{"formula": "Nb5MoMn4", "sg": "P4/mmm", "xc": "GGA-PBEsol", "mean density of states in a window of roughly ±0.2 eV centred on E_F [states/eV per atom]": 0.624}